Calculated properties

Formula & Case & Theory & Remark & Energy change on filling the oxygen vacancy from ½N$_{2}$ (charge 0 before and -1 after, Fermi level at the conduction band edge, negative if favourable) [eV] & Energy change on filling the oxygen vacancy from ½N$_{2}$ (charge +2 before and -1 after, Fermi level at the conduction band edge, negative if favourable) [eV] \\
\hline
N_O in a-InGaZnO$_{4}$ & at an O site originally bonded to Ga at 1.93 Å, Zn at 1.95 Å, Ga at 1.97 Å & r²SCAN & a learned potential made the glass; not checked against measurements, and a related check on crystals missed; one site in one model & 0.75 & 2.22 \\